Calculated properties

Formula & Space group & lab value & Functional & Formation energy [eV/atom] \\
\hline
Gd1 K1 Pt3 Sn1 & R3m & - & r2SCAN meta-GGA & -0.68 \\
Ag1 Br2 K1 & Cmcm & - & HSEsol & -1.17 \\
Bi1 La1 Sb4 & C2/m & - & r2SCAN meta-GGA & -0.50 \\
Ba1 O4 Sb2 & C2/c & - & r2SCAN+rVV10 & -1.97 \\
cubic BaCl2 & Fm-3m & BaCl2 (α, Pnma): formation enthalpy -858.6 kJ/mol (298.15 K, solution calorimetry) & GGA-PBE & -2.64 \\
S2 Tl2 Zn1 & Ibam & - & r2SCAN+rVV10 & -0.56 \\
Al1 F6 Tl3 & C2/m & - & PBE0 & -2.62 \\
Li2 Mn1 O6 Re1 & R3 & - & r2SCAN meta-GGA & -1.95 \\